First-principles data

## zinc-blende GaAs (F-43m), Ga on As's site next to a vacancy of As, charge 0, spin 1/2, about C1 symmetry
DD-PBE0 on HSE06 geometries results
net spin magnetization summed over all As sites: 0.37 electrons
net spin magnetization summed over all Ga sites: 0.62 electrons

## rutile GeO2, vacancy–arsenic defect pair (VO–AsGe), charge 0, spin 1/2, about Cs symmetry
PBEsol on HSE06 geometries results
remark: this charge is never the stable one
net spin magnetization summed over all As sites: 0.09 electrons
net spin magnetization summed over all Ge sites: 0.41 electrons
net spin magnetization summed over all O sites: 0.50 electrons

## 4H-SiC (P63mc), As on Si's site next to Cl on C's site, 4H polytype, charge -1, spin 1/2, on the hexagonal site of C and the hexagonal site of Si, about C1 symmetry
DD-PBE0 on HSE06 geometries results
net spin magnetization summed over all As sites: 0.00 electrons
net spin magnetization summed over all C sites: 0.30 electrons
net spin magnetization summed over all Cl sites: 0.02 electrons
net spin magnetization summed over all Si sites: 0.68 electrons